[HSE12] NaAgHgGeSSe3 (#1) (remark: doubtful: it includes the strain energy of another functional's geometry): ΔH_mix relative to Ag2HgGeSSe3 (Cm) and Na2HgGeSSe3 (Cm) = 0.449 meV atom⁻¹